{"formula": "SnBi2NiO6", "sg": "R3", "case": "point defect v_Bi^{0} (site 2 of 2), cell size N_atoms = 30", "xc": "PBEsol", "average outward movement of the atoms coordinating the defect site [Å]": 0.216, "largest atomic shift in the host crystal [Å]": 0.408}
{"formula": "NbTi2N3", "sg": "Immm", "case": "point defect v_N^{0} (site 1 of 2), cell size N_atoms = 30", "xc": "PBE", "average outward movement of the atoms coordinating the defect site [Å]": 0.066, "largest atomic shift in the host crystal [Å]": 0.086}
{"formula": "RuZrP", "sg": "P31m", "case": "point defect P_Ru^{0}, cell size N_atoms = 27", "xc": "r2SCAN", "average outward movement of the atoms coordinating the defect site [Å]": 0.006, "largest atomic shift in the host crystal [Å]": 0.305}
{"formula": "AlFeCo2", "sg": "Fm-3m", "case": "point defect v_Al^{0}, cell size N_atoms = 32", "xc": "PBEsol", "average outward movement of the atoms coordinating the defect site [Å]": -0.069, "largest atomic shift in the host crystal [Å]": 0.069}
{"formula": "Nb3CN2", "sg": "P-6m2", "case": "point defect v_Nb^{0} (next to 3 C and 3 N), cell size N_atoms = 24", "xc": "r2SCAN", "average outward movement of the atoms coordinating the defect site [Å]": 0.116, "largest atomic shift in the host crystal [Å]": 0.138}
{"formula": "AlGa2In2P5", "sg": "Cm", "case": "point defect P_Ga^{0} (site 1 of 2), cell size N_atoms = 30", "xc": "PBEsol", "average outward movement of the atoms coordinating the defect site [Å]": 0.034, "largest atomic shift in the host crystal [Å]": 0.138}
{"formula": "NbTaCN", "sg": "R3m", "case": "point defect C_N^{0}, cell size N_atoms = 28", "xc": "PBEsol", "average outward movement of the atoms coordinating the defect site [Å]": -0.047, "largest atomic shift in the host crystal [Å]": 0.050}
{"formula": "Al2AsSb", "sg": "R3m", "case": "point defect v_Sb^{0}, cell size N_atoms = 28", "xc": "PBE", "average outward movement of the atoms coordinating the defect site [Å]": -0.292, "largest atomic shift in the host crystal [Å]": 0.629}
{"formula": "Sc3Y2N5", "sg": "R-3m", "case": "point defect v_Y^{0}, cell size N_atoms = 30", "xc": "LDA", "average outward movement of the atoms coordinating the defect site [Å]": 0.171, "largest atomic shift in the host crystal [Å]": 0.174}
{"formula": "TiHfC2", "sg": "R-3m", "case": "point defect v_C^{0}, cell size N_atoms = 28", "xc": "LDA", "average outward movement of the atoms coordinating the defect site [Å]": 0.087, "largest atomic shift in the host crystal [Å]": 0.124}
{"formula": "TiTaSi4", "sg": "Amm2", "case": "neutral Ti vacancy, 30-atom cell", "xc": "r2SCAN", "average outward movement of the atoms coordinating the defect site [Å]": -0.103, "largest atomic shift in the host crystal [Å]": 0.172}
{"formula": "HfZr4N5", "sg": "C2/m", "case": "neutral Zr vacancy (site 1 of 2), 30-atom cell", "xc": "PBE", "average outward movement of the atoms coordinating the defect site [Å]": 0.090, "largest atomic shift in the host crystal [Å]": 0.120}